{"formula": "Cr3Hf2Ta3C8", "sg": "P2/m", "case": "uniaxial strain ∥ [001]: +3%", "xc": "DFT-PBEsol", "remark": "doubtful", "mean density of states in a window of roughly ±0.4 eV centred on E_F [states/eV per atom]": 0.508, "spin polarisation near the Fermi level [%]": 32.68, "E_strain [meV/atom]": 12.36}